First-principles data

| Crystal | System | Method | Remark | Gibbs energy barrier at 25 °C (largest rise from the reactants or any minimum reached first) [kJ/mol] | Log10 of the Eyring rate per bond in s⁻¹ (25 °C, in pure water) |
|---|---|---|---|---|---|
| silicon–hydrogen bond hydrolysis by liquid water for silicon modeled as a Si(SiH₃)(OH)₂-H cluster | associative mechanism, in pure water, 3 extra water molecules treated explicitly | PBE0-D3(BJ)/SMD//B3LYP-D4 | this method missed its lab check | 83.3 | -1.8 |